Calculations on an O atom (bonded to 1 Si at 1.66 Å and 2 Hf at 2.09 to 2.17 Å; bonded to the added Si; 3.9 Å into the amorphous HfO2 from the electrode's outer plane) at Si on Hf's site (3.1 Å into the amorphous HfO2 from the electrode's outer plane) in a stack of metal-insulator-metal stack (amorphous HfO2, TiN(001) electrodes, O excess of 5.2 atoms/nm²) with r2SCAN ΔSCF (remark: atoms' shifts narrowly missed their lab check; one small model of the interface; the stack has a lower, rebuilt form) yield a defect-induced shift in the O 1s binding energy of the same atom of 0.76 eV.
With LAK ΔSCF on r2SCAN geometries, we obtain for an O atom (neighbours Ga at 1.84 Å (which has 4 O), Ga at 1.84 Å (4 O), Zn at 1.96 Å (4 O)) in amorphous Ga-Zn mixed oxide with a molar Ga-to-Zn ratio of 1:2 (defect-free, quenched sample 1) (remark: not checked against measurements; a learned potential made the glass) a ΔBE(O 1s) relative to the O mean in the defect-free film of 0.20 eV.
Calculations on an O atom (neighbours Ga at 1.81 Å (which has 5 O), Zn at 1.93 Å (4 O), Zn at 1.96 Å (4 O); 3.48 Å from the defect) at an O vacancy holding one H (charge +1; as H on metal; the missing O was bonded to 1 Ga and 3 Zn; nearest metals Ga at 1.9 Å, Zn at 2.1 Å, Zn at 2.7 Å, Zn at 3.3 Å and Zn at 3.4 Å) in a-InGaZnO4 at a low density of 5.53 g/cm³ with LAK ΔSCF on r2SCAN geometries (remark: not checked against measurements; a learned potential made the glass; without the cell's charged background, about 0.2 eV higher per unit of positive charge) yield a ΔBE(O 1s) relative to the O mean in the defect-free film of -0.82 eV.
With LAK ΔSCF on r2SCAN geometries, we obtain for an O atom (of a hydroxyl; neighbours Zn at 2.03 Å (which has 4 O), In at 2.14 Å (6 O), In at 2.44 Å (6 O); H at 0.973 Å; 0.97 Å from the defect) at interstitial H (charge +1; as a hydroxyl; nearest metals Zn at 2.4 Å, In at 2.6 Å, In at 2.6 Å, Ga at 2.9 Å and Ga at 3.0 Å) in a-InGaZnO (In:Ga:Zn = 1:2:1) (remark: a learned potential made the glass; without the cell's charged background, about 0.2 eV higher per unit of positive charge) a ΔBE(O 1s) relative to the O mean in the defect-free film of 1.13 eV.
Calculations on an O atom (bonded to 3 Al at 1.76 to 1.87 Å; 2.7 Å from the defect's centre; 3.7 Å into the amorphous Al2O3 from the electrode's outer plane) at an O vacancy (1.2 Å outside the electrode's outer plane) in a stack of amorphous Al2O3 between Mo(110) electrodes with 6.2 more O per nm² with PBEsol ΔSCF on r2SCAN geometries (remark: atoms' shifts narrowly missed their lab check; one small model of the interface; the stack has a lower, rebuilt form; the shift's zero is unsure by a few tenths of an eV) yield an O 1s binding energy minus its average over sites 3 to 5.5 Å from the metal in amorphous Al2O3 without the defect of -0.29 eV, an initial-state binding-energy shift ΔE_init of O 1s w.r.t. the site average in pristine a-Al2O3 at a distance of 3 to 5.5 Å from the metal of -0.29 eV and a final-state (screening) contribution to the O 1s binding-energy shift with respect to the mean peak position 3–5.5 Å from the metal in amorphous Al2O3 without the defect of 0.00 eV.
Calculations on an O atom (bonded to 1 Ga at 1.83 Å, 2 Zn at 2.02 to 2.17 Å and 1 In at 2.24 Å; 6.6 Å into the amorphous InGaZn4O7 from the interface) in a stack of bilayer of a-HfO2 on top of a-InGaZn4O7 with PBEsol ΔSCF on HSE06 geometries (remark: atoms' shifts narrowly missed their lab check; one small model of the interface) yield a ΔEB(O 1s) referenced to the average line position inside the a-InGaZn4O7 layer of 0.19 eV, an O 1s XPS shift (initial-state part, referenced to the average peak position inside the amorphous InGaZn4O7 film) of 0.06 eV and an O 1s binding-energy shift due to final-state effects (reference: average line inside the amorphous InGaZn4O7 film) of 0.13 eV.
With HSE06 ΔSCF, we obtain for an O atom (bonded to 2 Si at 1.63 to 1.65 Å with an angle of 135°; 2.7 Å from the defect's centre; 1.2 Å into the amorphous SiO2 from the interface) at a Si dangling bond (backed by three Si, a centre of the Pb family) with N in place of the Si (charge 0; 1.1 Å into the Si from the interface) in a stack of SiO2-covered Si(001) (model #3) (remark: atoms' shifts narrowly missed their lab check; one small model of the interface) a defect-induced shift in the O 1s binding energy of the same atom of 0.20 eV.
Calculations on an O atom (neighbours Zn at 1.88 Å (which has 3 O), Zn at 2.09 Å (4 O), In at 2.13 Å (5 O), In at 2.26 Å (6 O); 2.23 Å from the defect) at an O vacancy (charge +2; the missing O was bonded to 1 Ga and 2 Zn; nearest metals Zn at 1.9 Å, Zn at 2.1 Å, Ga at 2.6 Å, Ga at 3.1 Å and Zn at 3.2 Å) in a-InGaZnO (In:Ga:Zn = 1:1:2) with HSE06 ΔSCF on r2SCAN geometries (remark: not checked against measurements; a learned potential made the glass; without the cell's charged background, about 0.2 eV higher per unit of positive charge) yield a ΔBE(O 1s) relative to the O mean in the defect-free film of 0.06 eV.
Calculations on a Ti-on-Zr substitution (Ti_Zr) in baddeleyite (zirconia) (charge 0, atom: O with 3 Zr at 2.13 to 2.22 Å and 1 Ti at 2.33 Å, 2.3 Å from the defect) with PBEsol ΔSCF on r2SCAN geometries (remark: such values missed their lab check) yield an O 1s XPS chemical shift vs. the equivalent site in the defect-free crystal of -0.23 eV and an O 1s binding energy minus its site-averaged value in the defect-free lattice of -0.01 eV.
Calculations on an O atom (neighbours Ga at 1.84 Å (which has 4 O), Ga at 1.86 Å (5 O), Zn at 1.92 Å (5 O)) in a-InGaZnO (In:Ga:Zn = 2:3:1) (defect-free, quenched sample 2) with LAK ΔSCF on r2SCAN geometries (remark: not checked against measurements; a learned potential made the glass) yield a ΔBE(O 1s) relative to the O mean in the defect-free film of -0.11 eV.
Calculations on an O atom (of a hydroxyl; neighbours Zn at 1.94 Å (which has 4 O), Zn at 2.10 Å (5 O), In at 2.21 Å (5 O); H at 1.060 Å; 1.06 Å from the defect) at interstitial H (charge -1; as a hydroxyl; nearest metals Zn at 2.1 Å, Zn at 2.3 Å, Ga at 2.3 Å, In at 2.7 Å and In at 3.0 Å) in a-InGaZnO (In:Ga:Zn = 2:1:1) with LAK ΔSCF on r2SCAN geometries (remark: a learned potential made the glass; it may ionize in a larger cell; metals trap two of the electrons, and in HSE06 such forms are almost never as stable as charge +1; without the cell's charged background, about 0.2 eV higher per unit of positive charge) yield a ΔBE(O 1s) relative to the O mean in the defect-free film of 0.14 eV.
With r2SCAN ΔSCF, we obtain for a complex of the O interstitial and substitutional N (O_i–N_Si) in silicon-I (charge -1, atom: O with 2 Si at 1.62 to 1.64 Å, part of the defect) (remark: such values missed their lab check; one k-point can split like atoms by about 0.3 eV) an O 1s core-level binding energy shift relative to interstitial O in charge state 0 of 0.00 eV, an initial-state contribution to the O 1s core-level shift relative to interstitial O in charge state 0 of 0.04 eV and a final-state contribution to the O 1s core-level shift relative to interstitial O in charge state 0 of -0.04 eV.
With HSE06 ΔSCF on r2SCAN+rVV10 geometries, we obtain for an O atom (bonded to Mo) of intact adsorbed MoOCl4 on amorphous SiO2 after drying, with 1.4 free OH/nm² and exposed, strained Si centers (coverage 0.69 per nm²) (remark: not checked against measurements; one small patch, and a learned potential made the glass; the surface is metastable, as it has a lower form; at best metastable, as a reacted form is lower; less sure, as electrons probably drifted into a level that the hole pulls down) an EB(O 1s) − EB(O 1s, O bonded to Mo in MoOCl4 gas) of -0.44 eV.
Calculations on a vacancy of La next to interstitial H in hexagonal La2O3 (space group P-3m1) (charge -2, atom: O with 3 La at 2.29 to 2.33 Å, 2.5 Å from the defect) with r2SCAN ΔSCF (remark: such values missed their lab check) yield an O 1s XPS chemical shift vs. the equivalent site in the defect-free crystal of -0.61 eV, an O 1s binding energy minus its site-averaged value in the defect-free lattice of -0.48 eV, an initial-state contribution to the O 1s core-level shift relative to the same site in the perfect crystal of -0.56 eV and a final-state contribution to the O 1s core-level shift relative to the same site in the perfect crystal of -0.05 eV.
Calculations on an O atom (neighbours Ga at 1.82 Å (which has 4 O), Zn at 1.94 Å (4 O), Ga at 1.97 Å (4 O); 2.6 Å from the defect) at interstitial H (charge -1; as H on metal; nearest metals Ga at 1.6 Å, Zn at 1.8 Å, Ga at 3.0 Å, Ga at 3.3 Å and Zn at 3.4 Å) in amorphous In-Ga-Zn oxide (In:Ga:Zn = 1:3:2) with LAK ΔSCF on r2SCAN geometries (remark: not checked against measurements; a learned potential made the glass; usually not the lowest form at this charge; without the cell's charged background, about 0.2 eV higher per unit of positive charge) yield a ΔBE(O 1s) relative to the O mean in the defect-free film of -0.16 eV.
With HSE06 ΔSCF, we obtain for an O atom (bonded to 1 Zn at 1.95 Å and 2 In at 2.01 to 2.08 Å; 5.7 Å into the amorphous InGaZnO4 from the interface) in a stack of bilayer of a-SiO2 on top of a-InGaZnO4 (remark: atoms' shifts narrowly missed their lab check; one small model of the interface) a ΔEB(O 1s) referenced to the average line position inside the a-InGaZnO4 layer of -0.35 eV.